{"formula": "c-elemental silicon", "case": "Te-vacancy complex, charge +1, spin 1/2, about Cs symmetry, nucleus: Si with 4 Si at 2.35 to 2.36 Å, 5.9 Å from the atom with the most spin", "xc": "HSE06 hybrid DFT", "remark": "the isotropic part lacks core polarization", "isotropic HFCC of ²⁹Si [MHz]": -10.3, "A_dip(²⁹Si) (A∥ = A_iso + 2A_dip) [MHz]": -1.87}
{"formula": "beta-Si3N4", "sg": "P63/m", "case": "P on Si's site, charge 0, spin 1/2, about C1 symmetry, nucleus: Si with 4 N at 1.73 to 1.79 Å, 2.59 Å from the atom with the most spin", "xc": "HSE06 hybrid DFT", "remark": "this charge is never the stable one; the isotropic part lacks core polarization", "isotropic HFCC of ²⁹Si [MHz]": 0.97, "A_dip(²⁹Si) (A∥ = A_iso + 2A_dip) [MHz]": -8.42}
{"formula": "4H-carborundum", "case": "Ti at the Si position next to a vacant Si site, 4H polytype, charge -3, spin 1/2, on the hexagonal site of Si and the quasi-cubic site of Si, about C1 symmetry, nucleus: Si with 4 C at 1.83 to 1.90 Å, 1.83 Å from the atom with the most spin", "xc": "HSE06 hybrid DFT", "remark": "the isotropic part lacks core polarization", "isotropic HFCC of ²⁹Si [MHz]": 30.8, "A_dip(²⁹Si) (A∥ = A_iso + 2A_dip) [MHz]": 0.72}
{"formula": "alpha-quartz SiO2", "sg": "P3221", "case": "C on O's site next to C on O's site, charge -1, spin 1/2, about C1 symmetry, nucleus: Si with 3 O at 1.63 to 1.66 Å and 1 C at 1.80 Å, 2.83 Å from the atom with the most spin", "xc": "r2SCAN on HSE06 geometries", "remark": "the isotropic part lacks core polarization", "isotropic HFCC of ²⁹Si [MHz]": 25.3, "A_dip(²⁹Si) (A∥ = A_iso + 2A_dip) [MHz]": -2.76}